[rVV10] monoclinic SnGeSTe (#6), 2D form, layer number N = 1: hole mass (harmonic mean over directions) = 0.125 m_e
[SOGGA] Cu2FeGe3 (Cmmm): net moment = 0.12 μB/atom
[LAK] tetragonal BaSrCa₄P₂Sb₂ (#107): energy of formation = -1.13 eV/atom
[rVV10] monoclinic TiMo₃S₄Se₂Te₂ (#8) (remark: doubtful: the cell and its end members may not have kept one structure): energy of mixing from Mo2S2SeTe and Ti2S2SeTe in the Pm structure = 28.96 meV/atom
[LDA] rhombohedral Au₃Sn₃Bi(0001) surface (#148), slab thickness = 12.1 Å: density of states within about 0.2 eV of the Fermi level = 0.563 states/eV per atom
[r2SCAN+rVV10] tetragonal LaTi₂Rh₂ (#139), Lu_La defect, 1-in-5 replacement: density of states within about 0.4 eV of the Fermi level = 0.862 states/eV per atom
[HSE06] rhombohedral Co₃Al₄(0001) surface (#166), slab thickness = 6.4 Å (remark: doubtful): work function = 4.27 eV
[r2SCAN] orthorhombic LaPt₂Ga (#62), Al_Pt defect (5-fold site), 1-in-16 replacement: substitution energy = 1.19 eV